Simulation summary

| formula | symmetry | theory | remark | result |
|---|---|---|---|---|
| AuRbI3 | C2/m | HSE06 with spin–orbit coupling | - | intrinsic carrier concentration at 600 K 4.1e+16 cm^-3; intrinsic carrier concentration at 900 K 9.9e+17 cm^-3 |
| Sn2Rb2O3 | R-3m | r2SCAN with spin–orbit coupling | - | intrinsic carrier concentration at 600 K 6.5e+13 cm^-3; intrinsic carrier concentration at 900 K 8.6e+15 cm^-3 |
| MoYN3 | Ama2 | r2SCAN with spin–orbit coupling | The undoped crystal's own electrons and holes change the coefficient by 10 μV/K or more up to 10¹⁸ per cm³ at 900 K, and the second set's often at heavier doping and lower temperature too. Those values hang on the gap, and on giving electrons and holes the same relaxation time. r2SCAN usually makes a gap too narrow. HSE06 gives these bands a gap of 1.98 eV | intrinsic carrier concentration at 600 K 1.3e+15 cm^-3; intrinsic carrier concentration at 900 K 1.4e+17 cm^-3 |
| ZnC4N2H4I2 | P21/m | r2SCAN with spin–orbit coupling | - | intrinsic carrier concentration at 900 K 1.4e+16 cm^-3 |